DFT results

PBEsol predicts that a neutral helium interstitial (He<sub>i</sub>) in ScNiF<sub>5</sub> (C2/c) (28-atom cell, chemical potentials of the pure elements) (remark: not the ground state) has a defect formation energy of 0.43 eV.

r2SCAN+rVV10 gives Ba2NiZn (R3m) a formation energy per atom of -0.09 eV/atom.

PBEsol predicts that Ni6GeTe2 (I4mm) (remark: without LO-TO splitting) has an ω<sub>max</sub>(Γ) of 281 cm-1.

HSE06 predicts that the (010) surface plane of InAlPSb (Cc) (4.2 Å slab) has a computed smallest valence-to-conduction band gap at the same k-point of 2.362 eV.

LDA predicts that a sheet of SrPb2O2Cl2 (C2/m) (1 layer) has an EA of 3.45 eV.

r2SCAN+D3(BJ) gives an yttrium substitutional on scandium (Y<sub>Sc</sub>) in ScInGaN<sub>3</sub> (Cc) (1 of 6 replaced) a substitution energy E<sub>sub</sub> of 0.51 eV.

MACE-MPA-0 (machine-learned potential) predicts that Ge<sub>2</sub>SnSiO<sub>8</sub> (Imm2) has a Hill shear modulus of 121.5 GPa, a modulus of elasticity (Hill average) of 305.9 GPa, a maximum zone-centre vibrational frequency of the computational cell of 832.8 cm-1, a ν (Hill average) of 0.259, an aggregate compressional wave velocity V<sub>P</sub> of 8.008 km/s and a polycrystalline transverse sound velocity of 4.569 km/s.

HSE06 gives IrPtGe<sub>2</sub> (P2<sub>1</sub>/m) a mean density of states in a window of roughly ±0.4 eV centred on E<sub>F</sub> of 0.136 states/eV per atom.

PET-OMAD-S (machine-learned potential) predicts that La<sub>4</sub>Te<sub>2</sub>SeS (P2/m) has a bulk elastic modulus of 63 GPa.

MS0 predicts that Ti<sub>2</sub>VGe<sub>2</sub> (P4/mbm) has a mean density of states in a window of roughly ±0.4 eV centred on E<sub>F</sub> of 0.608 states/eV per atom.

LDA predicts that a neutral carbon interstitial (C<sub>i</sub>) in Sc<sub>2</sub>ZrNiCu<sub>2</sub>Al<sub>3</sub> (Amm2) (36-atom cell, chemical potentials of the pure elements) (remark: doubtful: it includes the strain energy of another functional's geometry) has a defect formation energy of 0.02 eV.

HSE06 predicts that the (110) surface plane of HfAg<sub>4</sub>Zn<sub>5</sub> (P4/mmm) (8.7 Å slab) has an E<sub>vac</sub> − E<sub>F</sub> of 4.31 eV.